DFT results

| formula | space group | functional | remark | result |
|---|---|---|---|---|
| MnNi4Al3 | R-3m | DFT (r2SCAN) | the magnetic order is undecided | largest atomic magnetic moment 3.63 μ_B; magnetization 0.00 T; magnitude of the spin polarisation P at the Fermi energy 0.00 %; magnetic energy difference ΔE = E_other − EFM (lowest-energy other order) -4 meV per magnetic atom |
| GdO(NO3) | No. 39 | hybrid DFT (HSE06) | - | largest atomic magnetic moment 6.86 μ_B; magnetization 0.00 T; magnetic energy difference ΔE = E_other − EFM (lowest-energy other order) -2 meV per magnetic atom |
| ScV5Ge5 | No. 12 | DFT (r2SCAN) | the magnetic order is undecided | largest atomic magnetic moment 1.80 μ_B; magnetization 0.06 T; magnitude of the spin polarisation P at the Fermi energy 3 % |
| MgFeVMo3O14 | No. 4 | r2SCAN+U | - | largest atomic magnetic moment 3.98 μ_B; magnetization 0.00 T; magnetic energy difference ΔE = E_other − EFM (lowest-energy other order) -2 meV per magnetic atom |